r²SCAN+D4 gives Si2OS3 in C2 a volume of 20.1 Å³/atom.
DFT-r2SCAN gives Be2Ge5N8 in C2/m a volume of 10.5 Å³/atom.